Compound & Space group & System & lab value & Method & Remark & Computed band gap [eV] \\
\hline
Ta2RuCN2 & Pm & - & - & r2SCAN meta-GGA & - & 0.00 \\
Ta₄Nb₂Mo & Cmmm & - & - & TM & - & 0.00 \\
Cs2BaMnBr6 & P-3m1 & - & - & DFT (PBEsol) & - & 1.85 \\
Sr4AsP11 & P1 & on the lattice of Ba4AsP11 & - & DSH & - & 2.10 \\
Ta₃Ti₂CN₄ & P-6m2 & - & - & SCAN & - & 0.00 \\
AlInWO₆ & P312 & (10-10) in-plane biaxial strain of +2% & - & DFT (PBEsol) & - & 2.24 \\
Hf₄CuZnN₂ & P-6m2 & - & - & HSE06 hybrid DFT & - & 0.00 \\
Hf₄N₂AsTe & P-6m2 & cell parameters taken from Hf₄C₂AsTe & - & r2SCAN meta-GGA & - & 0.00 \\
manganese(II) oxide & Cmc2₁ & - & MnO (manganosite, Fm-3m): band gap 3.6 eV & HSEsol & doubtful: it relaxed to a cell whose proportions differ from the given one's by over 8% & 1.85 \\
MgLa₂SnO₆ & R-3 & - & - & r2SCAN+D3(BJ) & - & 5.08 \\
silver aluminum selenide & P3m1 & - & AgAlSe2 (chalcopyrite, I-42d): band gap 2.55 eV & PBEsol+D3(BJ) & - & 0.82 \\
SnPb₂SSe₂ & P-3m1 & - & - & AM05 & doubtful: the gap is so narrow that the bands may be crossed or inverted & 0.04 \\